{"compound": "Ni(VO)2(PO4)2·4H2O", "space_group": "#87", "system": "neutral H vacancy (Vac_H), H-rich conditions", "method": "r²SCAN+U", "defect formation energy [eV]": 3.0}
{"compound": "barium zirconium nitride (BaZrN2)", "space_group": "#129", "system": "C dopant on a N site (C_N), 2a (0.75, 0.25, 0), allowed μ_i giving the lowest defect ΔH_f", "method": "r²SCAN with HSE06 band edges", "midgap formation energy [eV]": 1.69}